First-principles data

Cd3MnTe4 (Pmm2) by r2SCAN+rVV10 → electron band mass 0.14 mₑ
Nb<sub>2</sub>VW<sub>3</sub> (Cmmm) by SevenNet-0 (machine-learned potential) (remark: without LO-TO splitting) → top zone-centre optical mode 222 1/cm